Calculated properties

PET-MAD (a learned potential) predicts that the Si jump around site 18 (Si-O-Si bond angles of 144° and 154°) along O-Si⁴⁺-O in Si(001)/SiO₂ interface model A has a defect formation energy relative to the atom in c-Si of 3.09 eV and a net energy change on hopping of 1.11 eV.